Calculated properties

Calculations on HfTi8 in I4/mmm with r²SCAN yield a real part of the dielectric function at 633 nm of -1.9 and an imaginary part of the dielectric function at 633 nm of 17.
With r²SCAN, we obtain for TiNi3Pt4 in I4/mmm a real part of the dielectric function at 633 nm of -3.7 and an imaginary part of the dielectric function at 633 nm of 32.
Calculations on La2Pd3P4 in P-4m2 with r²SCAN yield a real part of the dielectric function at 633 nm of 6.7 and an imaginary part of the dielectric function at 633 nm of 11.
Calculations on BiInCoLa4 in Cmcm, No. 63 with r²SCAN yield a real part of the dielectric function at 633 nm of 2.1 and an imaginary part of the dielectric function at 633 nm of 15.
With r²SCAN, we obtain for Mo2La2C3 in C2/m, No. 12 a real part of the dielectric function at 633 nm of -0.69 and an imaginary part of the dielectric function at 633 nm of 15.
Calculations on Sn2TlCl6 in C2/m, No. 12 with r2SCAN+rVV10 yield a real part of the dielectric function at 633 nm of 2.1 and an imaginary part of the dielectric function at 633 nm of 0.16.
With r²SCAN, we obtain for Rh5GeSi2 in Pbam a real part of the dielectric function at 633 nm of 2.0 and an imaginary part of the dielectric function at 633 nm of 26.
With r²SCAN, we obtain for PtTh2P2 in P6_3/mmc, No. 194 a real part of the dielectric function at 633 nm of 1.2 and an imaginary part of the dielectric function at 633 nm of 12.
Calculations on MoVNb in Imma, No. 74 with r²SCAN yield a real part of the dielectric function at 633 nm of 6.7 and an imaginary part of the dielectric function at 633 nm of 40.
With r²SCAN, we obtain for YAg2Al in Fm-3m a real part of the dielectric function at 633 nm of 4.0 and an imaginary part of the dielectric function at 633 nm of 19.
Calculations on Sn3Ni2Ca3 in Cmcm, No. 63 with r²SCAN yield a real part of the dielectric function at 633 nm of 0.21 and an imaginary part of the dielectric function at 633 nm of 15.
Calculations on AlCr4Mo in F-43m, No. 216 with r²SCAN yield a real part of the dielectric function at 633 nm of 2.4 and an imaginary part of the dielectric function at 633 nm of 35.
Calculations on Ca3Ni7Zn2 in R-3m with r²SCAN yield a real part of the dielectric function at 633 nm of -6.8 and an imaginary part of the dielectric function at 633 nm of 16.
Calculations on Pt2CaBa2 in P4/mbm, No. 127 with r²SCAN yield a real part of the dielectric function at 633 nm of 5.0 and an imaginary part of the dielectric function at 633 nm of 9.0.
With r²SCAN, we obtain for ZnRu2NiSc4 in R-3m, No. 166 a real part of the dielectric function at 633 nm of -0.83 and an imaginary part of the dielectric function at 633 nm of 11.
Calculations on Au4Ag5Cu2 in P2/m, No. 10 with r²SCAN yield a real part of the dielectric function at 633 nm of -13 and an imaginary part of the dielectric function at 633 nm of 7.7.
With r²SCAN, we obtain for AlPdCaGe2 in I-4m2, No. 119 a real part of the dielectric function at 633 nm of 1.8 and an imaginary part of the dielectric function at 633 nm of 18.
With r²SCAN, we obtain for Ag2SeS in Cm, No. 8 a real part of the dielectric function at 633 nm of -7.7 and an imaginary part of the dielectric function at 633 nm of 11.
Calculations on In3NiCa3Si2 in P-62m, No. 189 with r²SCAN yield a real part of the dielectric function at 633 nm of 2.3 and an imaginary part of the dielectric function at 633 nm of 27.
With r²SCAN, we obtain for BaAu6Si2 in P4/mmm a real part of the dielectric function at 633 nm of -3.4 and an imaginary part of the dielectric function at 633 nm of 19.
With r²SCAN, we obtain for La2Ru2In in Immm a real part of the dielectric function at 633 nm of 1.9 and an imaginary part of the dielectric function at 633 nm of 22.
Calculations on La8PtIn2 in C2/m with r²SCAN yield a real part of the dielectric function at 633 nm of -6.8 and an imaginary part of the dielectric function at 633 nm of 25.
Calculations on Zr2MgSc in P4/mmm, No. 123 with r²SCAN yield a real part of the dielectric function at 633 nm of -2.0 and an imaginary part of the dielectric function at 633 nm of 24.
Calculations on PtIrHf in Cmcm, No. 63 with r²SCAN yield a real part of the dielectric function at 633 nm of 6.6 and an imaginary part of the dielectric function at 633 nm of 19.
With r²SCAN, we obtain for AlInY4O in Cmcm, No. 63 a real part of the dielectric function at 633 nm of -3.2 and an imaginary part of the dielectric function at 633 nm of 14.
Calculations on SnSc4Te4 in C2/m, No. 12 with r2SCAN+rVV10 yield a real part of the dielectric function at 633 nm of 7.0 and an imaginary part of the dielectric function at 633 nm of 12.
Calculations on NiAs-type CrSb in P63/mmc with r²SCAN yield a real part of the dielectric function at 633 nm of 10 and an imaginary part of the dielectric function at 633 nm of 19.
Calculations on TiPdCuZn in F-43m with r²SCAN yield a real part of the dielectric function at 633 nm of -0.31 and an imaginary part of the dielectric function at 633 nm of 15.
Calculations on antiperovskite PtMn3N in Pm-3m, No. 221 with r²SCAN yield a real part of the dielectric function at 633 nm of 7.6 and an imaginary part of the dielectric function at 633 nm of 23.
Calculations on FeCo2Ge in P4/mmm, No. 123 with r²SCAN yield a real part of the dielectric function at 633 nm of 8.2 and an imaginary part of the dielectric function at 633 nm of 29.
Calculations on AgPt4Pd5 in P4/mmm, No. 123 with r²SCAN yield a real part of the dielectric function at 633 nm of -20 and an imaginary part of the dielectric function at 633 nm of 19.
Calculations on Mo3CsTe3 in P6_3/m, No. 176 with r2SCAN+rVV10 yield a real part of the dielectric function at 633 nm of 13 and an imaginary part of the dielectric function at 633 nm of 6.5.